Zn4(P2S6)3 (C2/m), self-trapped hole / r2SCAN+rVV10 / trapping energy: 0.06 eV / trap level above the valence band edge: 0.54 eV / lattice distortion energy: 0.48 eV
orthorhombic BaSi2O2N2 (No. 60), Ba-site vacancy (VBa) / r2SCAN with HSE06 band edges (remark: further charges may be stable) / PL FWHM (300 K, electron capture, initial charge -1): 0.72 eV